First-principles data

wurtzite GaN [P63mc], Li on Ga's site next to Zn on Ga's site, charge -1, spin 1, about Cs symmetry, nucleus: Ga with 4 N at 1.90 to 1.95 Å, 1.95 Å from the atom with the most spin, mean of 2 alike
functional: DFT-HSE06
remark: the isotropic part lacks core polarization
principal ⁶⁹Ga hyperfine value (smallest in size): -49.2 MHz
principal ⁶⁹Ga hyperfine value (middle in size): -50.6 MHz
principal ⁶⁹Ga hyperfine value (largest in size): -51.2 MHz

α-quartz SiO$_{2}$(0001), F coverage 9.7 nm⁻², following replacement of 2.8 O nm⁻² with 2 F per replaced O, 1.44 nm² supercell
functional: HSE06//r²SCAN+rVV10
shift of the vacuum level from the unmodified surface (against the potential deep in the slab): 0.04 eV

layered hexagonal GaN alloyed with Sr and Ge (16.7% and 16.7% of the cation sublattice, respectively), flat layers imposed, relaxed lattice parameters and positions (zero stress), one Ga$_{32}$Sr$_{8}$Ge$_{8}$N$_{48}$ SQS, no configurational averaging
functional: r²SCAN+rVV10
mean Bader charge of Ga: 1.62 e
mean Bader charge of Sr: 1.45 e
mean Bader charge of Ge: 2.02 e
mean Bader charge of N: -1.66 e

amorphous In-Ga oxide (In:Ga = 1:1), In atom (with a share of the trapped electrons; neighbours O at 2.13, 2.14, 2.24 and 2.35 Å; nearest metal In at 2.79 Å; 2.84 Å from the defect) at interstitial H (charge -1; as a hydroxyl; nearest metals Ga at 2.6 Å, In at 2.7 Å, In at 2.9 Å, In at 2.9 Å and Ga at 2.9 Å)
functional: HSE06 ΔSCF on r²SCAN geometries
remark: not checked against measurements; a learned potential made the glass; metals trap two of the electrons, and in HSE06 such forms are almost never as stable as charge +1; without the cell's charged background, about 0.2 eV higher per unit of positive charge
core-level In 3d binding-energy shift (relative to its element's mean in the defect-free film): -0.29 eV